DFT results

## Hg1 Se2 Sn1 (P3m1)
r2SCAN+rVV10 results
formation energy: -0.31 eV per atom

## Ac1 O4 Pa1 (R-3m), (01-12) slab
DFT-r2SCAN results
surface formation energy: 0.74 J m⁻²